monoclinic ZnCdP4 (Pc) was studied in DFT-LDA (remark: doubtful: it includes the strain energy of another functional's geometry), where its ΔE_f equals -0.16 eV/atom.

AgHgPS4 (Pc) was studied in r2SCAN+SOC (remark: doubtful: it includes the strain energy of another functional's geometry), where its ΔE_f equals -0.30 eV/atom.

trigonal Hg4SSeTe2 (P3m1) was studied in DFT-LDA, where its ΔE_f equals -0.18 eV/atom.

Within rMS-RPBEl, trigonal AgGaPH (P3m1) is found to have a ΔE_f of 0.19 eV/atom.

Within hybrid DFT (HSE06), rhombohedral Pb5Se4Te (R-3m) is found to have a ΔE_f of -0.58 eV/atom.

Within PET-MAD-S 1.6 (machine-learned potential), monoclinic BaSF (C2/m) is found to have a ΔE_f of -2.99 eV/atom.

LuHAt2 (P63/mmc) was studied in rVV10, where its ΔE_f equals -1.03 eV/atom.

Cu2HgSiSe3S (Cm) was studied in DFT (r2SCAN), where its ΔE_f equals -0.39 eV/atom.

tetragonal B7N5As2 (I-4m2) was studied in MACE-MPA-0 (machine-learned potential) (remark: doubtful: it relaxed to a cell whose proportions differ from the given one's by over 8%), where its ΔE_f equals -0.46 eV/atom.

Within RPA@r2SCAN, TiRuCN (Pmm2) is found to have a ΔE_f of -0.13 eV/atom.

Within GAM, orthorhombic KRb3H4Po4 (Imm2) is found to have a ΔE_f of -0.44 eV/atom.

orthorhombic Mn2SnS4 (Cmmm) was studied in PET-OMat-S (machine-learned potential), where its ΔE_f equals -0.48 eV/atom.

Within MS1, tetragonal CsNa2BN2 (I4/mmm) is found to have a ΔE_f of -0.53 eV/atom.

tetragonal VNbWC3 (I4mm) was studied in vdW-DF-C09 (remark: doubtful: it includes the strain energy of another functional's geometry), where its ΔE_f equals -0.36 eV/atom.

Cs2ZnF5 (P4/mmm) was studied in DFT (PBEsol), where its ΔE_f equals -2.32 eV/atom.

cubic W2MnRu (Fm-3m) was studied in rMS-RPBEl, where its ΔE_f equals 0.25 eV/atom.

trigonal Rh2AlSi2 (P-3m1) was studied in DFT (PBEsol), where its ΔE_f equals -0.75 eV/atom.

MgScSi2 (P4/mmm) was studied in DFT (PBEsol), where its ΔE_f equals -0.38 eV/atom.

orthorhombic CuAlSTe (I212121) was studied in DFT (PBEsol), where its ΔE_f equals -0.50 eV/atom.

Within hybrid DFT (HSE06), CaRhP (P63/mmc) (remark: doubtful: it includes the strain energy of another functional's geometry) is found to have a ΔE_f of -1.06 eV/atom.

Within DFT-LDA, tetragonal Ca6MgCd3Ga2 (I4mm) (remark: doubtful: it includes the strain energy of another functional's geometry) is found to have a ΔE_f of -0.37 eV/atom.

Na2SnZrS4 (P2/m) was studied in hybrid DFT (HSE06), where its ΔE_f equals -1.26 eV/atom.

Rb2ThBr2I4 (C2/m) was studied in r2SCAN+D3(BJ)-ATM+SOC, where its ΔE_f equals -1.96 eV/atom.

rhombohedral Sn2GeSe6 (R-3) was studied in r2SCAN+D3(BJ), where its ΔE_f equals -0.34 eV/atom.

Within DFT (r2SCAN), Al2Rh (C2/m) is found to have a ΔE_f of -0.65 eV/atom.

CuAl2-type In2Cu (I4/mcm) was studied in vdW-DF-C09, where its ΔE_f equals 0.01 eV/atom.

Within DFT (PBEsol), rhombohedral Cd3ZnSe2Te2 (R3m) is found to have a ΔE_f of -0.47 eV/atom.

cubic ZrRuTe (F-43m) was studied in PET-OMat-S (machine-learned potential), where its ΔE_f equals -0.68 eV/atom.

Within DFT (PBEsol), trigonal PbGeSi4 (P3m1) is found to have a ΔE_f of 0.22 eV/atom.

orthorhombic CaGaAlS4 (Cmcm) was studied in r2SCAN+rVV10, where its ΔE_f equals -1.49 eV/atom.

rhombohedral TlAsSe2 (R3m) was studied in DFT (PBEsol), where its ΔE_f equals -0.22 eV/atom.

Within r2SCAN+SOC, orthorhombic Ti2MoAl3 (Cmmm) is found to have a ΔE_f of -0.39 eV/atom.